Formula  Case  Functional  Remark  lg(k/s⁻¹) for the reaction starting from the adsorbed state, 250 °C
methylated a-SiO2 slab modeling SiOCH, bearing 2.8 Si-CH3 groups and 1.4 OH groups per nm²  reaction O-H* + Ru(tmm)(CO)3 → O-Ru(CO)3(tmm·H)* (Ru(tmm)(CO)3 = tricarbonyl(trimethylenemethane)ruthenium) at a full inhibitor layer of octylphosphonic acid (bound by OctPO3H2 + OH* → PC8H18O3* + H2O; 0.7 per nm²), in-plane cell area 1.45 nm², pressure of the gas 10 Pa  transition-state theory on ωB97M-V//r2SCAN+rVV10  not checked against measurements; one patch of a glass that a learned potential made; the slab may have a lower form; with estimated vibrations  -12.5